Simulation summary

We ran PBE on BaSb2 (P21/m) and found that its minimum distance from Ba to any other atom is 3.555 Å.